First-principles data

With GGA-PBEsol, we obtain for PtZn2 (P4/mmm, tetragonal) a ρ(300 K) of 5.0 μΩ·cm.

With r²SCAN, we obtain for LiRuAl2 (Fm-3m, cubic) a ρ(300 K) of 12.4 μΩ·cm.

Calculations on SrLaCd2Ge2 (P-3m1, trigonal) with GGA-PBEsol yield a ρ(300 K) of 104.6 μΩ·cm.

With r²SCAN, we obtain for LaPdH3 (Pm-3m, cubic) a ρ(300 K) of 58.3 μΩ·cm.